First-principles data

When a S dopant on an O site complexed with Na at an interstitial site in low quartz (SiO2) (charge 0, spin 1/2, about C1 symmetry, nucleus: Na with 5 O at 2.17 to 2.59 Å and 1 S at 2.69 Å, part of the defect, 2.85 Å from the atom with the most spin) is calculated with DFT-HSE06 (remark: the isotropic part lacks core polarization), the isotropic part of the sodium-23 hyperfine tensor is 4.31 MHz and the ²³Na axial hyperfine parameter b (with A∥ = a + 2b) is 0.38 MHz.